Simulation summary

We ran hybrid DFT (HSE06) on K₂CoPt₂S₄ [C2/m] and found that its birefringence Δn (λ = 248 nm, HSE06 bands) is 0.324 and its real part of the complex refractive index at 248 nm from HSE06 bands is 2.20.